Crystal & Space group & System & Theory & Remark & Frequency up to which the spectral thermal conductivity integrates to 50% of κ_lat [THz] & MFP at the 50% point of the phonon thermal conductivity accumulation function [nm] \\
\hline
c-In2O3 & - & Y on the In site, 1 × 10²⁰ cm⁻³ defects in the +2 charge state on C2 indium sites, relaxation time approximation at 300 K, excluding phonon scattering by free carriers & r2SCAN + T-matrix and Boltzmann transport & this method missed its lab check on dopants that give free carriers; the defect's scattering is probably a little low & 1.3 & 120 \\
diamond (C) & - & interstitial Fe atom, q = +2, defect density 1×10²⁰ cm⁻³, RTA at 300 K, without phonon-carrier scattering & PBEsol (partly with r2SCAN force constants) + T-matrix and Boltzmann transport & the same calculation in r2SCAN missed its lab check on dopants that give free carriers; from a small supercell, whose images affect the defect strongly & 3.5 & 1200 \\
zinc-blende ZnSe & No. 216 & H on the Se site, charge state +1, off-center H, free-carrier scattering neglected, defect concentration 1×10²⁰ cm⁻³, 300 K, RTA & HSE06 (partly with r2SCAN force constants) + T-matrix and Boltzmann transport & the same calculation in r2SCAN missed its lab check on dopants that give free carriers; the defect's scattering is probably a little low & 1.1 & 97 \\
β-Ga2O3 & No. 12 & interstitial As atom, q = +5, defect density 1×10²⁰ cm⁻³, RTA at 300 K, without phonon-carrier scattering & PBEsol (partly with r2SCAN force constants) + T-matrix and Boltzmann transport & the same calculation in r2SCAN missed its lab check on dopants that give free carriers; the defect's scattering is probably a little low & 1.5 & 100 \\
wurtzite GaN & No. 186 & interstitial Cl atom, q = +1, defect density 1×10²⁰ cm⁻³, RTA at 300 K, without phonon-carrier scattering & r2SCAN + T-matrix and Boltzmann transport & this method missed its lab check on dopants that give free carriers; the defect's scattering is probably a little low & 3.3 & 99 \\
zinc-blende InAs & F-43m & Au on In's site, neutral, 2 unpaired electrons, 1e20 defects/cm³, 300 K, relaxation-time approximation & PBEsol (partly with r2SCAN force constants) + T-matrix and Boltzmann transport & the same calculation in r2SCAN missed its lab check; leaves out scattering by the defect's spin or reorientation; from a small supercell, whose images affect the defect strongly; the host's gap nearly or wholly closes in this functional & 0.79 & 160 \\